Simulation summary

| formula | space group | system | theory | remark | result |
|---|---|---|---|---|---|
| TaWMo2S8 | Pmm2 | neutral W-on-S antisite (next to 1 Mo and 2 W), 24-atom cell, from the pure elements | rVV10 | - | defect formation energy 5.02 eV |
| rock-salt sodium bromide | Fm$\bar{3}$m | neutral O at an interstitial site, 32-atom cell, Na-rich growth conditions | PBE | - | defect formation energy 0.98 eV |
| Al$_{2}$AsSb (100) | P$\bar{4}$m2 | 19.1 Å thin film | revTPSS | doubtful: it includes the strain energy of another functional's geometry | surface energy 0.62 J/m² |
| WMoSe3Te | P3m1 | Ta substituting for W, 1 in 4 | PBE+D3(BJ) | - | substitution energy -0.54 eV |
| MoNbS$_{2}$Se$_{2}$ | P$\bar{6}$m2 | - | PBE | - | density of states within about 0.4 eV of the Fermi level 0.390 states/eV per atom |
| Ti$_{3}$Cu$_{2}$Al intermetallic | Pmmn | - | PET-OMat-S (machine-learned potential) | without LO-TO splitting | top optical phonon 299 cm⁻¹ |
| AlGaCl$_{6}$ (aluminum gallium chloride) | C2 | two-dimensional structure, 2 ML | PBE+D4 | - | cleavage energy 0.20 J/m² |
| ScAlN$_{2}$ (scandium aluminum nitride) | P3m1 | (11$\bar{2}$0) surface, 6.7 Å thin film | HSE06 | - | ionization potential 5.06 eV |
| iron rhodium | - | slab model of the (110) surface, ~8 Å thick, outermost Fe replaced by Ti | PBE | - | net moment 0.88 μB per atom |
| Co$_{4}$HfZrSi$_{4}$ (cobalt hafnium zirconium silicide) | Cmmm | - | PBE | - | density of states within about 0.4 eV of the Fermi level 0.596 states/eV per atom |
| Ga$_{4}$AlP$_{5}$ (gallium aluminum phosphide) | I$\bar{4}$ | - | PBEsol | doubtful: it includes the strain energy of another functional's geometry | energy of formation -0.42 eV per atom |
| W$_{3}$GeSi$_{5}$ (010) | Cm | 6.8 Å thin film | PET-MAD-S 1.6 (machine-learned potential) | - | surface energy 2.11 J/m² |